First-principles data

Compound  Case  Theory  Remark  ¹⁷O NMR quadrupolar coupling parameter C_Q [MHz]
amorphous InGaZnO4  O atom (bonded to 2 In and 2 Zn at 1.98 to 2.23 Å), defect-free, quenched sample 6  r2SCAN with semicore states  such values missed their lab check; a learned potential made the glass  -1.84